First-principles data

* MgTi<sub>4</sub>O<sub>8</sub> [P1, No. 1]: r2SCAN+U and HSE06 (remark: signs depend on the cell's orientation) piezo constant e21 -0.17 C/m², piezo constant e22 -0.16 C/m², piezo constant e23 0.07 C/m², piezo constant e24 -0.62 C/m², piezo constant e25 -0.23 C/m², piezo constant e26 0.52 C/m²
* langasite-type Ba<sub>3</sub>Zn<sub>3</sub>(TeO<sub>6</sub>)(PO<sub>4</sub>)<sub>2</sub>: DFT-r2SCAN (remark: signs depend on the cell's orientation) piezo constant e11 -0.45 C/m², piezo constant e14 -0.02 C/m²
* InCr(BF<sub>4</sub>)F<sub>2</sub> [P1, No. 1]: r2SCAN+U and HSE06 (remark: signs depend on the cell's orientation) piezo constant e11 -0.18 C/m², piezo constant e12 0.14 C/m², piezo constant e13 0.25 C/m², piezo constant e14 0.00 C/m², piezo constant e15 -0.14 C/m², piezo constant e16 0.02 C/m²
* AlSiAsS [P3m1]: r2SCAN+rVV10 and r2SCAN (remark: signs depend on the cell's orientation) piezo constant e15 0.04 C/m², piezo constant e22 0.04 C/m², piezo constant e31 -0.02 C/m², piezo constant e33 0.10 C/m²
* CdIn<sub>4</sub>P<sub>4</sub>S [R3m, No. 160]: r2SCAN+rVV10 and r2SCAN (remark: signs depend on the cell's orientation) piezo constant e15 -0.07 C/m², piezo constant e22 -0.08 C/m², piezo constant e31 -0.05 C/m², piezo constant e33 0.16 C/m²
* Ca<sub>2</sub>LaSbO<sub>6</sub> [Pc, No. 7]: DFT-r2SCAN (remark: signs depend on the cell's orientation) piezo constant e11 0.08 C/m², piezo constant e12 -0.33 C/m², piezo constant e13 -0.08 C/m², piezo constant e15 -0.14 C/m², piezo constant e24 -0.03 C/m², piezo constant e26 -0.08 C/m²
* Li<sub>2</sub>ZnGe [F-43m, No. 216]: DFT-r2SCAN (remark: signs depend on the cell's orientation) piezo constant e14 -0.91 C/m²
* ZnBeTe2 [Pmc21]: r2SCAN+rVV10 and r2SCAN (remark: signs depend on the cell's orientation) piezo constant e15 0.03 C/m², piezo constant e24 0.02 C/m², piezo constant e31 0.03 C/m², piezo constant e32 0.04 C/m², piezo constant e33 -0.19 C/m²